{"compound": "Pb9Cd3SeS5Te6", "space_group": "Cm", "method": "PET-OMAD-S (machine-learned potential)", "isotropic shear modulus μ (Hill approximation) [GPa]": 20.39, "E_VRH [GPa]": 53.68, "highest phonon frequency at q = 0 for the cell used in the calculation [cm⁻¹]": 198.4, "energy of mixing ΔE_mix (reference states: Pb3CdSe2Te2 and Pb3CdS2Te2, both in space group R-3m) [meV atom⁻¹]": 0.653, "Poisson's ratio (Hill)": 0.317, "longitudinal sound speed in the polycrystalline material [km s⁻¹]": 3.099}
{"compound": "SnSi3(100) surface", "space_group": "Pmn21", "system": "hydrogen-terminated film, 8.1 Å thick", "method": "GLLB-SC", "computed direct band gap [eV]": 1.843}
{"compound": "InAlO3(10-10) surface", "space_group": "P63/mmc", "system": "film thickness 5.6 Å", "method": "PBE0@PBE", "computed Eg [eV]": 3.88}
{"compound": "Y3GaAlN5", "space_group": "Cm", "system": "neutral yttrium vacancy (VY) (site 1 of 3), supercell size: 30 atoms", "method": "PBEsol", "mean outward NN displacement Δr around the defect [angstrom]": 0.146, "largest atomic shift in the host crystal [angstrom]": 0.211}
{"compound": "VCoSi(110) surface", "space_group": "F-43m", "system": "film thickness 11.5 Å", "method": "PBE", "average distance from each atom to its closest neighbor [angstrom]": 2.294, "film thickness measured between the outermost atomic centers [angstrom]": 9.494, "separation of the closest pair of atoms [angstrom]": 2.250}
{"compound": "YCoGa5", "space_group": "P4/mmm", "system": "neutral yttrium vacancy (VY), supercell size: 28 atoms", "method": "PBE", "mean outward NN displacement Δr around the defect [angstrom]": -0.129, "largest atomic shift in the host crystal [angstrom]": 0.164}
{"compound": "indium monoselenide(001) surface", "space_group": "Pnnm", "system": "film thickness 4.1 Å", "method": "PBEsol+D3(BJ)", "remark": "doubtful: it includes the strain energy of another functional's geometry", "surface energy per unit area [J/m²]": 0.40}
{"compound": "La2TaNbO8", "space_group": "P2", "method": "PBEsol", "atomic volume [Å3/atom]": 13.5}
{"compound": "SrHfZn2Cd2Sb4", "space_group": "P2/m", "method": "PBEsol", "Zn–neighbour distance averaged over the 6 closest atoms [angstrom]": 2.761, "Cd–neighbour distance averaged over the 6 closest atoms [angstrom]": 2.954}
{"compound": "InGa5Se6", "space_group": "Cm", "method": "LDA", "remark": "doubtful: it includes the strain energy of another functional's geometry", "E_form [eV per atom]": -0.52}
{"compound": "Al2TeSe", "system": "neutral tellurium vacancy (VTe) in a sheet, 36-atom supercell, elemental reference states", "method": "PBEsol", "defect formation enthalpy ΔHf [eV]": 1.87}
{"compound": "CdSnCl6", "system": "neutral Sn vacancy in a sheet, 32-atom cell", "method": "PBE", "net μ_spin per cell [μB]": 2, "maximum atom-resolved spin moment [μB]": 0.161}
{"compound": "MgPtO2", "space_group": "R-3m", "system": "neutral platinum-on-magnesium antisite (PtMg), 28-atom supercell, elemental reference states", "method": "optB88-vdW", "remark": "doubtful: it includes the strain energy of another functional's geometry", "defect formation enthalpy ΔHf [eV]": 3.23}
{"compound": "SiGe(11-20) surface", "space_group": "R-3m", "system": "hydrogen-terminated film, 7.9 Å thick", "method": "LDA", "E_vac − E_CBM [eV]": 3.60}
{"compound": "TaC", "space_group": "F-43m", "system": "(110) surface, 6.8 Å film", "method": "r2SCAN+SOC", "remark": "doubtful: it includes the strain energy of another functional's geometry", "surface energy per unit area [J/m²]": 2.31, "expt.": "TaC (phase not stated): mean surface energy 1.29 J/m² (1373 K)"}
{"compound": "Ag3In(11-20) surface", "space_group": "P-6m2", "system": "film thickness 9.2 Å", "method": "PBE", "surface energy per unit area [J/m²]": 0.54}
{"compound": "lutetium fluoride(11-20) surface", "space_group": "P-3m1", "system": "film thickness 5.8 Å", "method": "PBE", "average distance from each atom to its closest neighbor [angstrom]": 2.164, "film thickness measured between the outermost atomic centers [angstrom]": 5.062, "separation of the closest pair of atoms [angstrom]": 2.122}
{"compound": "CaHfPt2(010) surface", "space_group": "Amm2", "system": "film thickness 8.5 Å", "method": "PBEsol", "remark": "doubtful: it includes the strain energy of another functional's geometry", "surface energy per unit area [J/m²]": 1.59}
{"compound": "ZrTaC2", "space_group": "R-3m", "system": "neutral H interstitial, 28-atom cell, from the pure elements", "method": "PBE", "remark": "doubtful: it includes the strain energy of another functional's geometry", "defect formation enthalpy ΔHf [eV]": 1.45}
{"compound": "Al4PAsSb2", "space_group": "Cm", "method": "PBEsol", "atomic volume [Å3/atom]": 25.3}
{"compound": "t-zirconia(100) surface", "system": "film thickness 10.9 Å", "method": "HSE06@PBE", "E_vac − E_CBM [eV]": 1.68, "expt.": "ZrO2 (phase not stated): electron affinity 2.4 eV"}
{"compound": "CSi3", "space_group": "Fmm2", "system": "(100) surface, 6.8 Å film", "method": "Tersoff (force field)", "surface energy per unit area [J/m²]": 1.58}
{"compound": "SnPtS2Se2", "space_group": "P2/m", "method": "PBE+D3(BJ)", "cell length a [angstrom]": 5.424, "b [angstrom]": 3.734, "c lattice constant [angstrom]": 6.403}
{"compound": "TiMoN2", "space_group": "P-6m2", "method": "PBE", "DOS near EF (about ±0.2 eV) [states/eV per atom]": 0.335, "Fermi velocity averaged over the Fermi surface [10⁵ m/s]": 2.104}